AlN, Ni_Al, orientation-averaged, defect charge -1, spin moment 2 μ_B, concentration 1·10²⁰ cm⁻³, neglecting scattering by free electrons and holes by r2SCAN + T-matrix and Boltzmann transport (remark: this method missed its lab check on dopants that give free carriers; the defect's scattering is probably a little low; leaves out scattering by the defect's spin or reorientation) → κ_lat(200 K) 185 W m-1 K-1, κ_lat(400 K) 106 W m-1 K-1, κ_lat(600 K) 76.5 W m-1 K-1
zinc-blende GeSi (F-43m, cubic), S_Ge, ordered structure, neutral charge state, defect concentration 1×10²⁰ cm⁻³ by HSE06 (partly with r2SCAN force constants) + T-matrix and Boltzmann transport (remark: the same calculation in r2SCAN missed its lab check; rough, as its electronic state depends on the k-points; the real, disordered material conducts heat much less well; rough, as a distortion around the defect is nearly unstable; the force constants are rough) → κ_lat(200 K) 29.9 W m-1 K-1, κ_lat(400 K) 20.9 W m-1 K-1, κ_lat(600 K) 16.9 W m-1 K-1
zinc-blende BP (F-43m, cubic), C_i, charge state 0, 1×10²⁰ defects per cm³ by r2SCAN + T-matrix and Boltzmann transport (remark: this method missed its lab check) → κ_lat(200 K) 208 W m-1 K-1, κ_lat(400 K) 107 W m-1 K-1, κ_lat(600 K) 78.5 W m-1 K-1
4H-SiC (P63mc, hexagonal), Cl_C, 4H structure, orientationally averaged, h site of the C sublattice, charge-neutral, 1 unpaired spin, 1×10²⁰ defects per cm³ by PBEsol (partly with r2SCAN force constants) + T-matrix and Boltzmann transport (remark: the same calculation in r2SCAN missed its lab check; leaves out scattering by the defect's spin or reorientation; from a small supercell, whose images affect the defect strongly) → κ_lat(200 K) 336 W m-1 K-1, κ_lat(400 K) 135 W m-1 K-1, κ_lat(600 K) 91.2 W m-1 K-1
alpha-Ga2O3, As_O, q = +5, As relaxed off-site to a vacancy–interstitial-like geometry, no electron–phonon scattering, defect density 1e20 cm⁻³, isotropic average by HSE06 (partly with r2SCAN force constants) + T-matrix and Boltzmann transport (remark: the same calculation in r2SCAN missed its lab check on dopants that give free carriers; the defect's scattering is probably a little low; rough, as a distortion around the defect is nearly unstable) → κ_lat(200 K) 10.1 W m-1 K-1, κ_lat(400 K) 6.59 W m-1 K-1, κ_lat(600 K) 5.03 W m-1 K-1
zinc-blende AlAs (F-43m), Ni on Al's site, neutral, 3 unpaired electrons, 1e20 defects/cm³ by r2SCAN + T-matrix and Boltzmann transport (remark: this method missed its lab check; leaves out scattering by the defect's spin or reorientation) → κ_lat(200 K) 82.5 W m-1 K-1, κ_lat(400 K) 44.5 W m-1 K-1, κ_lat(600 K) 30.1 W m-1 K-1
zinc-blende ZnSe (F-43m), interstitial H, charge +1, no free-carrier scattering, 1e20 defects/cm³ by PBEsol (partly with r2SCAN force constants) + T-matrix and Boltzmann transport (remark: the same calculation in r2SCAN missed its lab check on dopants that give free carriers; the defect's scattering is probably a little low; rough, as an atom is too loosely held to be harmonic) → κ_lat(200 K) 13.5 W m-1 K-1, κ_lat(400 K) 7.70 W m-1 K-1, κ_lat(600 K) 5.31 W m-1 K-1
β-Si3N4, Cd_Si, defects of charge -2 at 1×10²⁰ cm⁻³, no scattering by free electrons or holes, mean over crystal directions by PBEsol (partly with r2SCAN force constants) + T-matrix and Boltzmann transport (remark: the same calculation in r2SCAN missed its lab check on dopants that give free carriers; the defect's scattering is probably a little low; this method makes the pure crystal's conductivity far too high) → κ_lat(200 K) 55.9 W m-1 K-1, κ_lat(400 K) 38.8 W m-1 K-1, κ_lat(600 K) 30.1 W m-1 K-1
diamond (C), Re_C, charge state +1, 2 unpaired electrons, free-carrier scattering neglected, defect concentration 1 × 10²⁰ cm⁻³ by PBEsol (partly with r2SCAN force constants) + T-matrix and Boltzmann transport (remark: the same calculation in r2SCAN missed its lab check on dopants that give free carriers; leaves out scattering by the defect's spin or reorientation; from a small supercell, whose images affect the defect strongly) → κ_lat(200 K) 441 W m-1 K-1, κ_lat(400 K) 400 W m-1 K-1, κ_lat(600 K) 372 W m-1 K-1
corundum (Al2O3), P_i, defects of charge -1 at 1×10²⁰ cm⁻³, no scattering by free electrons or holes, mean over crystal directions by HSE06 (partly with r2SCAN force constants) + T-matrix and Boltzmann transport (remark: the same calculation in r2SCAN missed its lab check on dopants that give free carriers; the defect's scattering is probably a little low) → κ_lat(200 K) 35.3 W m-1 K-1, κ_lat(400 K) 18.1 W m-1 K-1, κ_lat(600 K) 13.0 W m-1 K-1
bixbyite In2O3 (Ia-3, cubic), Bi_In, In(C2) site, q = +2, without phonon-carrier scattering, n_def = 1e20 cm⁻³ by HSE06 (partly with r2SCAN force constants) + T-matrix and Boltzmann transport (remark: the same calculation in r2SCAN missed its lab check on dopants that give free carriers; the defect's scattering is probably a little low) → κ_lat(200 K) 19.0 W m-1 K-1, κ_lat(400 K) 8.68 W m-1 K-1, κ_lat(600 K) 5.93 W m-1 K-1